According to r2SCAN, γ-bismuth triborate has a per-atom electron population of the occupied O(2p) states of 4.9 and a band center ε_2p − E_VBM of occupied O states of -3.52 eV. At the r2SCAN level, Sc8Cu2In (space group C2/m) shows a per-atom electron population of the occupied In(5p) states of 3.0 and a centre of gravity of the occupied In 5p states with respect to the Fermi energy of -1.84 eV. At the r2SCAN level, V3W2Mo (space group Cmmm) shows a per-atom electron population of the occupied V(3d) states of 3.9, a centre of gravity of the occupied V 3d states with respect to the Fermi energy of -1.48 eV, a per-atom electron population of the occupied W(5d) states of 5.0, a centre of gravity of the occupied W 5d states with respect to the Fermi energy of -2.44 eV, a per-atom electron population of the occupied Mo(4d) states of 5.3 and a centre of gravity of the occupied Mo 4d states with respect to the Fermi energy of -2.38 eV. According to r²SCAN+U, nickelblödite (Na₂Ni(SO₄)₂·4H₂O) has a per-atom electron population of the occupied Ni(3d) states of 8.2, a band center ε_3d − E_VBM of occupied Ni states of -2.00 eV, a per-atom electron population of the occupied H(1s) states of 0.4, a band center ε_1s − E_VBM of occupied H states of -7.13 eV, a per-atom electron population of the occupied S(3p) states of 1.2 and a band center ε_3p − E_VBM of occupied S states of -5.94 eV. At the r2SCAN level, BiGa₃Pt₄La₂ (space group P4̄m2, No. 115) shows a per-atom electron population of the occupied Ga(4s) states of 1.2, a centre of gravity of the occupied Ga 4s states with respect to the Fermi energy of -6.80 eV, a per-atom electron population of the occupied Ga(4p) states of 2.1, a centre of gravity of the occupied Ga 4p states with respect to the Fermi energy of -3.35 eV, a per-atom electron population of the occupied Bi(6s) states of 1.6 and a centre of gravity of the occupied Bi 6s states with respect to the Fermi energy of -11.60 eV. At the r²SCAN+rVV10 level, Sr3Pb2SnSe6 (space group C2/m) shows a per-atom electron population of the occupied Pb(6s) states of 2.0, a band center ε_6s − E_VBM of occupied Pb states of -7.22 eV, a per-atom electron population of the occupied Pb(6p) states of 1.6, a per-atom electron population of the occupied Sn(5s) states of 1.9, a band center ε_5s − E_VBM of occupied Sn states of -5.32 eV and a per-atom electron population of the occupied Sn(5p) states of 1.6. According to r²SCAN+U, Mn₄Ho₈Ba₅O₂₁ (space group I4/m, No. 87) has a per-atom electron population of the occupied O(2p) states of 5.1 and a band center ε_2p − E_VBM of occupied O states of -3.38 eV. At the r2SCAN level, RhLaPO (space group P4/nmm, No. 129) shows a per-atom electron population of the occupied La(5d) states of 1.4, a centre of gravity of the occupied La 5d states with respect to the Fermi energy of -4.43 eV, a per-atom electron population of the occupied La(4f) states of 0.2, a centre of gravity of the occupied La 4f states with respect to the Fermi energy of -3.58 eV, a per-atom electron population of the occupied Rh(4d) states of 8.3 and a centre of gravity of the occupied Rh 4d states with respect to the Fermi energy of -3.78 eV.